{"formula": "bare Ir(111)", "case": "surface Ir atom (bonded to 9 Ir, and to N of the adsorbate; 0.1 Å above the adsorbate-free surface's top heavy atom; one of 3 alike) beside intact adsorbed NO, coverage 0.98 per nm²", "xc": "r2SCAN+rVV10", "minimum Ir–Ir bond length [Å]": 2.67, "d_max(Ir–Ir) [Å]": 2.80, "surface–adsorbate Ir–N bond length [Å]": 2.05}